Computed values

Ti2Si3C5 (No. 160)
functional: r²SCAN
remark: doubtful
hole mass (harmonic mean over directions): 1.628 m_e

cobalt sulfoantimonide (CoSbS) (No. 198)
functional: PW91
hole mass (harmonic mean over directions): 0.560 m_e

InYBa2Se5 (No. 36)
functional: DFT-LDA
hole mass (harmonic mean over directions): 0.438 m_e

ZrPbCa2O6 (No. 225)
functional: GGA-PBE
hole mass (harmonic mean over directions): 1.349 m_e

InGaSSe, sheet, +0.5% biaxial strain in its plane
functional: MS2
hole mass (harmonic mean over directions): 0.307 m_e

In2CaSi2O8 (No. 165)
functional: vdW-DF-cx
remark: doubtful
hole mass (harmonic mean over directions): 3.334 m_e

tetragonal SrTiO3 (I4/mcm), +4.5% shear strain between [110] and [001]
functional: GGA-PBEsol
remark: doubtful
hole mass (harmonic mean over directions): 1.428 m_e

HfO2 (Pca21), -2% biaxial strain in the (001) plane
functional: GGA-PBE
hole mass (harmonic mean over directions): 2.101 m_e
mean in-plane stress, positive in tension: -9.753 GPa

scandium orthotantalate (ScTaO4) (No. 119), -3% uniaxial deformation along [100]
functional: GLLB-SC
hole mass (harmonic mean over directions): 2.500 m_e

MoWTe4 (No. 187), (0001) biaxial strain, ε∥ = +3%, ε⊥ = 0
functional: DFT-LDA
hole mass (harmonic mean over directions): 1.176 m_e

AlGaIn2O6 (No. 8)
functional: GGA-PBEsol
hole mass (harmonic mean over directions): 2.622 m_e

low clinoenstatite magnesium metasilicate, +0.8% (010) biaxial strain
functional: GGA-PBEsol
remark: doubtful
hole mass (harmonic mean over directions): 5.775 m_e

BiLi5O (No. 216)
functional: GGA-PBE
remark: doubtful: the gap is so narrow that the bands may be inverted
hole mass (harmonic mean over directions): 0.088 m_e

Sn3Ge3N8 (C2), +0.5% uniaxial strain along [100]
functional: r²SCAN
remark: doubtful
hole mass (harmonic mean over directions): 1.532 m_e

copper antimony ditelluride (CuSbTe2) (No. 62)
functional: LDA+U
hole mass (harmonic mean over directions): 0.493 m_e

CdAg4SrO4 (No. 5)
functional: r²SCAN+rVV10
hole mass (harmonic mean over directions): 1.476 m_e